First-principles data

compound	system	method	remark	harmonic vibrational frequency of the O-H stretch [cm⁻¹]	O-H bond length [Å]	H Bader charge [e]
a-Sn-Zn-O (Sn:Zn = 1:2) containing an H_i defect	defect charge +1, hydroxyl bridging Zn and Sn via its O, with bonds of 1.92 and 2.01 Å respectively, H to next O 1.53 Å	DFT (r2SCAN)	a learned potential made the glass; this method's wavenumbers just missed their lab check	2525	1.027	0.65
H at an interstitial site in amorphous In-Sn-Zn oxide (In:Sn:Zn = 4:1:1 at. ratio)	+1 charge state, OH with O bonded to In×3 (2.13/2.15/2.49 Å), d(H···O) = 1.48 Å to the next O	DFT (r2SCAN)	a learned potential made the glass; this method's wavenumbers just missed their lab check	2459	1.029	0.63